Calculated properties

rev-vdW-DF2 predicts that the dissociation of adsorbed CH₃C(CH)C(CH₂)CH₃ into adsorbed CH₃C(C)C(CH₂)CH₃ and H on Ru(101̄5) has a C-H bond length in the transition state (breaking bond) of 1.39 Å, a ν_imag of the transition state (magnitude, slab frozen) of 645 cm-1, a Bader charge on the adsorbate in the transition state (net) of -0.71 e and a zero-point energy correction to the forward activation energy of -0.11 eV.

rev-vdW-DF2 gives the reaction CH3CH(CH3)NC(CH3)N* → CH3C(CH3)NC(CH3)N* + H* on Al/Ni-terminated NiAl(110) a C-H bond length in the transition state (breaking bond) of 1.79 Å, a ν_imag of the transition state (magnitude, slab frozen) of 425 cm-1, a Bader charge on the adsorbate in the transition state (net) of -1.58 e and a zero-point energy correction to the forward activation energy of -0.20 eV.

rev-vdW-DF2 predicts that the dissociation of adsorbed CH₃CH into adsorbed CH₃C and H on Cu(111) has a C-H bond length in the transition state (breaking bond) of 1.77 Å, a ν_imag of the transition state (magnitude, slab frozen) of 802 cm-1, a Bader charge on the adsorbate in the transition state (net) of -0.49 e and a zero-point energy correction to the forward activation energy of -0.13 eV.

rev-vdW-DF2 predicts that the dissociation of adsorbed CH₂C(O)CHC(C)O into adsorbed CHC(O)CHC(C)O and H on Rh(211) has a C-H bond length in the transition state (breaking bond) of 1.61 Å, a ν_imag of the transition state (magnitude, slab frozen) of 823 cm-1, a Bader charge on the adsorbate in the transition state (net) of -1.09 e and a zero-point energy correction to the forward activation energy of -0.16 eV.

rev-vdW-DF2 gives CH₂CO* + O* → CHCO* + OH* on Co(0001) a C-H bond length in the transition state (breaking bond) of 1.47 Å, a H···O distance in the TS geometry (bond making) of 1.25 Å, a ν_imag of the transition state (magnitude, slab frozen) of 1510 cm-1, a Bader charge on the adsorbate in the transition state (net) of -1.50 e and a zero-point energy correction to the forward activation energy of -0.15 eV.

rev-vdW-DF2 gives CH₂CH* + O* → C₂H₂* + OH* on Ni(111) a C-H bond length in the transition state (breaking bond) of 1.41 Å, a H···O distance in the TS geometry (bond making) of 1.31 Å, a ν_imag of the transition state (magnitude, slab frozen) of 1541 cm-1, a Bader charge on the adsorbate in the transition state (net) of -1.17 e and a zero-point energy correction to the forward activation energy of -0.15 eV.

rev-vdW-DF2 gives the reaction W((CH3)3CN)* → W(CH3C(CH2)(CH3)N)* + H* on W(110) (remark: the barrier may be far too high, as the path may not begin at the reactant's lowest pose) a C-H bond length in the transition state (breaking bond) of 1.48 Å, a ν_imag of the transition state (magnitude, slab frozen) of 997 cm-1, a Bader charge on the adsorbate in the transition state (net) of -0.95 e and a zero-point energy correction to the forward activation energy of -0.15 eV.

rev-vdW-DF2 gives CH₃C(CH₂)O* + O* → CH₃C(CH)O* + OH* on Mo(110) a C-H bond length in the transition state (breaking bond) of 1.52 Å, a H···O distance in the TS geometry (bond making) of 1.19 Å, a ν_imag of the transition state (magnitude, slab frozen) of 1254 cm-1, a Bader charge on the adsorbate in the transition state (net) of -1.87 e and a zero-point energy correction to the forward activation energy of -0.11 eV.